Computed values

Q: What does transition-state theory on r2SCAN+rVV10 (no better than guessing on published processes) give for the initial uptake of RuO4 after the inhibitor CF3COOH (100 Pa; a full layer wherever it stays) on bare TiN(100) versus amorphous SiO2 with 4.1 OH per nm² (precursor at 10 Pa) (remark: this method missed its lab check on sticking probabilities; first steps on ideal surfaces, not a film's selectivity; one patch of a glass that a learned potential made; the limits are for a further step that takes 1 s or no time; the slab has a lower form; this approach missed its lab check on selectivity; uptake on TiN(100) is rough)?
A: The lower limit of log10 of the uptake rate on TiN(100) over that on SiO2 (150 °C) is -7.0, the lower limit of log10 of the uptake rate on TiN(100) over that on SiO2 (250 °C) is -5.7, the upper limit of log10 of the uptake rate on TiN(100) over that on SiO2 (150 °C) is 5.1 and the upper limit of log10 of the uptake rate on TiN(100) over that on SiO2 (250 °C) is 6.4.